DFT results

formula; symmetry; system; functional; result
monoclinic V₂ZrSeS₅; Cm; -; HSE06 hybrid DFT; magnetization M 0.22 μ_B/atom
rhombohedral RhLuH₆; R3̄m; -; r2SCAN meta-GGA; "volumetric mass density 7.493 g/cc; mean distance to the closest neighbouring atom 1.722 Å; unit cell dimension a 4.339 Å; length of lattice vector c 11.58 Å; mean Lu-site bond distance (CN = 12) 2.389 Å"
orthorhombic PtPbO₃; Cmcm; -; GLLB-SC; electron band mass 1.21 m₀
trigonal TiMo₄Se₈Te₂; P3m1; on the lattice of Hf4TiSe8Te2; r2SCAN+rVV10; "mean distance to the closest neighbouring atom 2.634 Å; mean Mo-site bond distance (CN = 6) 2.659 Å"